DFT results

When Ca3Au2In4 (#12) is calculated with DFT (r2SCAN), the formation energy is -0.68 eV/atom. We ran DFT (r2SCAN) on Pt3Cu3Ga2 (#47) and found that its plasma frequency is 4.92 eV, its RMS Fermi velocity is 7.47 ×10⁵ m/s, its interconnect figure of merit ρλ is 16.6 ×10⁻¹⁶ Ω m², its min. plasma freq. is 3.96 eV, its maximum plasma frequency is 5.48 eV and its product of bulk resistivity and mean free path (ρ_0λ) along the optimal axis is 14.8 ×10⁻¹⁶ Ω m². We ran r2SCAN+rVV10 on C18H14Cl2N2Pd (#15) and found that its 2p orbital population per N atom (occupied states) is 3.5, its centroid of the occupied N 2p PDOS (E_VBM = 0) is -5.44 eV, its 1s orbital population per H atom (occupied states) is 0.7, its centroid of the occupied H 1s PDOS (E_VBM = 0) is -6.02 eV, its 4d orbital population per Pd atom (occupied states) is 8.7 and its centroid of the occupied Pd 4d PDOS (E_VBM = 0) is -1.59 eV. We ran DFT (r2SCAN) on Sc6Pd5Ge (#71) and found that its avg. Bader charge (Sc) is 1.59 e, its avg. Bader charge (Pd) is -1.59 e and its avg. Bader charge (Ge) is -1.56 e. When Hf4Ni3Ir (#6) is calculated with DFT (r2SCAN), the resistivity–mean free path product along the worst axis is 18.9 ×10⁻¹⁶ Ω m². When Ca3Pd2Au (#123) is calculated with DFT (r2SCAN), the reflectance at a wavelength of 450 nm is 53 %, the reflectance at a wavelength of 550 nm is 60 %, the reflectance at a wavelength of 633 nm is 73 % and the reflectance at a wavelength of 650 nm is 76 %. When KNpSn2Cl8 (#2) is calculated with r2SCAN+U, the modulus of the Np atomic spin moment with SO coupling is 3.58 μB and the net spin moment with SOC is 3.88 μB per formula unit. When RaSrS2 (#166) is calculated with r2SCAN+SOC, the SOC-corrected r2SCAN band gap is 2.67 eV.